DFT results

[scalar-relativistic LDA] single gas-phase pair of neutral H and Cd atoms, lowest electronic state found, relative to the separate atoms (remark: not checked against measurements): pair interaction energy at an interatomic distance of 1.2 Å = 2.004 eV, pair interaction energy at an interatomic distance of 1.3 Å = 0.628 eV, pair interaction energy at an interatomic distance of 1.4 Å = -0.216 eV, pair interaction energy at an interatomic distance of 1.5 Å = -0.707 eV
[r²SCAN on r²SCAN+rVV10 geometries] amorphous InGaZnO4 with 6.9 OH per nm², reacted GaCl3 (split into Cl2Ga (on O) and Cl (on Zn)), coverage 0.86 per nm² (remark: one small patch, and a learned potential made the glass; the surface is metastable, as it has a lower form; other products may be lower): E_vac(with adsorbate) − E_vac(without adsorbate) = 0.82 eV